[r²SCAN+rVV10] tetragonal TeO2 (100)/spinel MgSc2S4 (100) junction: ideal work of separation = 1.09 J/m², minimum distance across the interface d_min = 1.96 Å, interface dipole = -1.64 eV